Task: estimate the PBE result for a neutral missing Ga atom (site 3 of 3) in AlGa3P3As (space group R3m) (32 atoms per supercell).
Answer: largest on-site spin moment 0.133 μ_B

Task: estimate the PBEsol result for the (100) surface of TiVO4 (space group P-421m) (9.1 Å film).
Answer: largest on-site spin moment 1.052 μ_B

Q: What does TPSS give for BaNiF4 (space group Cmc21)?
A: The largest on-site spin moment is 1.719 μ_B.
Measurements on it find an ordered moment of 2 μB (for Ni, approximate, moments along b).

Q: What does PBE give for InFe3O6 (space group R3)?
A: The largest on-site spin moment is 3.716 μ_B.

Q: What does r2SCAN give for the (001) surface of rutile vanadium dioxide (4.3-Å-thick slab)?
A: The largest on-site spin moment is 0.733 μ_B.

Task: estimate the r2SCAN result for CdMnSe2 (space group Cm).
Answer: largest on-site spin moment 4.306 μ_B

Q: What does LAK give for the vanadium zirconium niobium oxide VZr2NbO8 (space group I-4)?
A: The largest on-site spin moment is 1.832 μ_B.

Q: What does LAK give for the molybdenum cobalt silicide MoCoSi (space group F-43m)?
A: The largest on-site spin moment is 0.504 μ_B.

Q: What does r2SCAN+D3(BJ) give for Si6CN7 (space group P-3) (long dopant–dopant distance)?
A: The largest on-site spin moment is 0.392 μ_B.

Task: estimate the PBEsol+U result for MnO (space group R-3m).
Answer: largest on-site spin moment 4.606 μ_B
In experiments on it, the ordered moment is 4.7 μB (NaCl type, rhombohedrally distorted, for Mn).

Task: estimate the PBE result for the silver chromium zirconium selenide AgCrZrSe4 (space group P2/m).
Answer: largest on-site spin moment 2.758 μ_B

Task: estimate the PBE+U result for a N dopant on an O site in rutile (titanium dioxide) (site fraction 1/16).
Answer: largest on-site spin moment 0.642 μ_B

Task: estimate the HSE06 result for a nanosheet of chromium silicon telluride (space group R-3) (2 ML).
Answer: largest on-site spin moment 3.411 μ_B

Task: estimate the PBEsol result for the manganese aluminum arsenide Mn2AlAs (space group P2_1).
Answer: largest on-site spin moment 2.225 μ_B

Task: estimate the RPBE result for ReK2I3Cl3 (space group Fmm2).
Answer: largest on-site spin moment 2.260 μ_B

Task: estimate the MS2 result for B2 FeCo (space group Pm-3m).
Answer: largest on-site spin moment 2.905 μ_B
Measurements on it find an ordered moment of 2.9 μB (for Fe).